{"formula": "dissociative electron attachment to gas-phase SiHBrI yielding I⁻ and SiHBr", "xc": "CCSD(T)//ωB97X-D3(BJ)", "remark": "not checked against measurements", "thermochemical threshold energy at 0 K [eV]": -1.14}
{"formula": "gas-phase dissociative ionization e⁻ + RuMeF → RuMe⁺ + F + 2 e⁻", "xc": "PBE0-D3(BJ)//ωB97X-D3(BJ)", "remark": "not checked against measurements; a ground state's spin is unsure", "thermochemical threshold energy at 0 K [eV]": 11.95}
{"formula": "the gas-phase dissociative electron attachment e⁻ + Ti(CH2SiMe3)Cl3 → Ti(CH2SiMe3)Cl2 + Cl⁻", "xc": "B2GP-PLYP-D3(BJ)//ωB97X-D3(BJ)", "remark": "not checked against measurements", "thermochemical threshold energy at 0 K [eV]": 0.87}
{"formula": "dissociative (e,2e) ionization of gas-phase RhO(OH)2 to OH⁺ and neutral RhO(OH)", "xc": "ωB97M-V//ωB97X-D3(BJ)", "remark": "not checked against measurements", "thermochemical threshold energy at 0 K [eV]": 15.83}
{"formula": "gas-phase ion-pair formation e⁻ + CH2OMe → OCH3⁺ (rearranged) + CH2⁻ + e⁻", "case": "parent molecule: methoxymethyl radical", "xc": "ωB97M-V//ωB97X-D3(BJ)", "remark": "not checked against measurements", "thermochemical threshold energy at 0 K [eV]": 10.67}
{"formula": "gas-phase negative-ion formation process WBr + e⁻ → Br + W⁻", "xc": "CCSD(T)//ωB97X-D3(BJ)", "remark": "not checked against measurements", "thermochemical threshold energy at 0 K [eV]": 2.43}
{"formula": "gas-phase ion-pair formation e⁻ + Si(NH2)(OMe)3 → Si(NH2)(OMe)2⁺ + OCH3⁻ + e⁻", "xc": "B2GP-PLYP-D3(BJ)//ωB97X-D3(BJ)", "remark": "not checked against measurements", "thermochemical threshold energy at 0 K [eV]": 9.51}
{"formula": "gas-phase dissociative ionization e⁻ + BMe2Et → BMe2 + C2H5⁺ + 2 e⁻", "xc": "r2SCAN-D4//ωB97X-D3(BJ)", "remark": "not checked against measurements", "thermochemical threshold energy at 0 K [eV]": 12.17}
{"formula": "the gas-phase dissociative electron attachment e⁻ + HiPr-fmd → (CH3)2CHNCHNH⁻ + iPr", "case": "parent molecule: N,N'-diisopropylformamidine", "xc": "ωB97M-V//ωB97X-D3(BJ)", "remark": "not checked against measurements", "thermochemical threshold energy at 0 K [eV]": 1.53}
{"formula": "gas-phase ion-pair formation e⁻ + HfCl(OMe)3 → Hf(OMe)3⁺ + Cl⁻ + e⁻", "xc": "r2SCAN-D4//ωB97X-D3(BJ)", "remark": "not checked against measurements", "thermochemical threshold energy at 0 K [eV]": 7.80}
{"formula": "the gas-phase dissociative ionization e⁻ + NEt3 → CH3CH2N(CH2)CH2CH3⁺ + CH3 + 2 e⁻", "case": "parent molecule: triethylamine", "xc": "PBE0-D3(BJ)//ωB97X-D3(BJ)", "thermochemical threshold energy at 0 K [eV]": 8.59}
{"formula": "gas-phase dissociative electron attachment e⁻ + ZnMe2 → ZnMe + CH3⁻", "xc": "B2GP-PLYP-D3(BJ)//ωB97X-D3(BJ)", "remark": "not checked against measurements", "thermochemical threshold energy at 0 K [eV]": 3.13}
{"formula": "gas-phase electron–InH3(CO) collision process yielding the InH2(CO)⁺ fragment ion, a neutral H atom and 2 free electrons", "xc": "CCSD(T)//ωB97X-D3(BJ)", "remark": "not checked against measurements", "thermochemical threshold energy at 0 K [eV]": 9.40}
{"formula": "gas-phase dissociative electron attachment e⁻ + Ir(C5Me5)(C2H4)2 → Ir(C2H4)2 + C5Me5⁻", "xc": "r2SCAN-D4//ωB97X-D3(BJ)", "remark": "not checked against measurements", "thermochemical threshold energy at 0 K [eV]": 2.47}
{"formula": "the gas-phase dissociative ionization e⁻ + Rh(dmae)2 → Rh(dmae) + dmae⁺ (rearranged) + 2 e⁻", "case": "dmae: 2-dimethylaminoethoxo", "xc": "r2SCAN-D4//ωB97X-D3(BJ)", "remark": "not checked against measurements; a ground state's spin is unsure", "thermochemical threshold energy at 0 K [eV]": 10.05}
{"formula": "dissociative ionization of gaseous RuOBr4 into RuBr4 + O⁺ + 2 e⁻ by electron impact", "xc": "CCSD(T)//ωB97X-D3(BJ)", "remark": "not checked against measurements; some of this molecule's thresholds have a large triples correction", "thermochemical threshold energy at 0 K [eV]": 17.04}